| Compound | Symmetry | Case | Theory | Remark | Result |
|---|---|---|---|---|---|
| La5PSe4 | I4/mmm, no. 139 | neutral point defect Se_i, relative to the pure elements, supercell of 30 atoms | PET-OMAD-S (machine-learned potential) | - | defect formation energy -0.15 eV |
| Ti6CrGa5 | Immm | - | SevenNet-0 (machine-learned potential) | - | lowest optical phonon frequency at Γ (imaginary shown as negative) 29.67 cm⁻¹ |
| MoPt6Pd | P4/mmm, no. 123 | - | hybrid DFT (HSE06) | - | electronic density of states near the Fermi level (within about 0.4 eV) 0.703 states/eV per atom |
| Na3TlI4 | Cmmm, no. 65 | point defect Te_I (next to 5 Na and 1 Tl), Te doping level: 6.25% | hybrid DFT (HSE06) | - | theoretical max. energy gap near EF 2.492 eV; theoretical gap between the highest occupied and lowest unoccupied levels 1.103 eV; net spin magnetization integrated over the cell 1 μB; max. atomic spin moment ms 0.403 μB |
| NbFeNiGa | I-4m2, no. 119 | (100)-oriented surface, 5.8 Å thick | DFT (r2SCAN) | - | E_vac − EF 4.24 eV |
| pinchite (Hg5O4Cl2) | - | point defect N_O, site fraction 1/16 | r2SCANh | - | theoretical max. energy gap near EF 1.300 eV; theoretical gap between the highest occupied and lowest unoccupied levels 1.300 eV; net spin magnetization integrated over the cell 1 μB; max. atomic spin moment ms 0.780 μB |
| LiSb3O4Cl2 | Amm2, no. 38 | (110)-oriented surface, 5.6 Å thick | DFT-PBEsol | doubtful: the cell's symmetry or starting geometry may have kept it from a lower structure | γ_surf 0.48 J/m2 |
| RuRhCo | I4mm | neutral Co-on-Rh antisite, 27-atom cell, from the pure elements | PET-OMat-S (machine-learned potential) | - | defect formation energy 0.31 eV |
| Ti6C2N | P42/mnm, no. 136 | - | N12 | - | atomic volume 12.4 Å³ per atom |
| Sn5CGe4 | I-4, no. 82 | - | GFN1-xTB (tight binding) | - | atomic volume 24.1 Å³ per atom |
| Ti4NbCN4 | R-3m | P substituting for N (next to 6 Ti), 8.33% P | OFR2 | - | electronic density of states near the Fermi level (within about 0.4 eV) 0.403 states/eV per atom |
| PbZrO3 | P21/c, no. 14 | (110)-oriented surface, 8.7 Å thick | DFT (r2SCAN) | - | IP 5.11 eV |
| Mg2ZnSi | Amm2, no. 38 | (010)-oriented surface, 7.8 Å thick | DFT (r2SCAN) | - | avg. NN distance rNN 2.549 Å; extent of the slab's atomic coordinates along the surface normal 6.149 Å; shortest nearest-neighbor distance 2.390 Å |
| Hg2CuTi-type Mn2CoGe | - | point defect Cu_Co, site fraction 1/8 | PET-OMat-S (machine-learned potential) | - | substitutional energy 1.09 eV |
| MgSnBi2 | I-42d, no. 122 | (110)-oriented surface, 9.5 Å thick | hybrid DFT (HSE06) | - | theoretical band gap 0.66 eV |
| Ti2S3 | P-31c | neutral Ti vacancy (site 3 of 3), 40-atom cell, Ti-rich | DFT-PBEsol | - | defect formation energy 3.94 eV |
| ordered Ge0.5Si5.5C | Cm, no. 8 | neutral point defect Si_C (site 2 of 2), simulation box of 28 atoms | DFT (r2SCAN) | - | electronic density of states near the Fermi level (within about 0.4 eV) 0.040 states/eV per atom |
| MgSn4Te5 | R-3m, no. 166 | (11-20)-oriented surface, 6.6 Å thick | HSE03 | doubtful: it includes the strain energy of another functional's geometry | γ_surf 0.38 J/m2 |
| La2Au6Al | P-3m1, no. 164 | (11-20)-oriented surface, 6.3 Å thick | WC | doubtful: it includes the strain energy of another functional's geometry | γ_surf 1.25 J/m2 |
| La2RhPtP2 | P-6m2, no. 187 | - | SevenNet-l3i5 (machine-learned potential) | - | K0 113 GPa |
| Zn2HfO4 | Imma, no. 74 | neutral point defect Va_Zn (4-fold site), simulation box of 28 atoms | hybrid DFT (HSE06) | doubtful: the moment doesn't fit the electron count, so bands are partly filled on this k-mesh | theoretical max. energy gap near EF 2.659 eV; theoretical gap between the highest occupied and lowest unoccupied levels 0.000 eV; net spin magnetization integrated over the cell 1.333 μB; max. atomic spin moment ms 0.537 μB |
| TiVCoAl | F-43m | (110) surface, 10.5 Å film | r2SCAN+rVV10 | - | γ_surf 2.64 J/m2 |
| ordered In0.4Al0.6P | Cm, no. 8 | neutral point defect In_P (site 5 of 5), relative to the pure elements, supercell of 30 atoms | DFT (r2SCAN) | - | defect formation energy 4.21 eV |
| LiSn3BiTe5 | R3m | (11-20) surface, 8.8 Å film | hybrid DFT (HSE06) | - | avg. NN distance rNN 2.888 Å; extent of the slab's atomic coordinates along the surface normal 6.911 Å; shortest nearest-neighbor distance 2.782 Å |
| TaNb3Mn2Ru6 | I4mm, no. 107 | - | DFT-PBEsol | - | density ρ 11.01 g/cm3; avg. NN distance rNN 2.658 Å; lattice parameter a 4.431 Å; c 18.07 Å; average distance from Ta to its 14 nearest neighbors 2.871 Å; average distance from Nb to its 14 nearest neighbors 2.872 Å |
| SrCaMgP2 | Cmc21, no. 36 | (110)-oriented surface, 8.2 Å thick | DFT-PBEsol | - | CBM depth below vacuum 2.16 eV |
| Y3Sc2 | R-3m, no. 166 | - | PET-OMat-S (machine-learned potential) | - | atomic volume 29.2 Å³ per atom |
| B2 CoFe | Pm-3m | Sc substituting for Co, 6.25% Sc | vdW-DF2 | - | electronic density of states near the Fermi level (within about 0.4 eV) 0.973 states/eV per atom; spin polarization near EF -66.48 %; net spin magnetization integrated over the cell 67.21 μB; max. atomic spin moment ms 2.719 μB |
| Lu2SnGeO7 | Imma | - | DFT (r2SCAN) | - | conduction-band effective mass 0.32 m₀ |
| Hf3Rh2PdAl3 | P-62m, no. 189 | (10-10)-oriented surface, 12.3 Å thick | DFT-PBEsol | - | γ_surf 2.31 J/m2 |
| Sr3PtGa3Ge2 | P-62m, no. 189 | (10-10)-oriented surface, 6.2 Å thick | HSE12s | - | theoretical band gap 0.00 eV |
| Al4B3As7 | Imm2, no. 44 | - | BEEF-vdW | - | theoretical max. energy gap near EF 0.847 eV; theoretical gap between the highest occupied and lowest unoccupied levels 0.847 eV |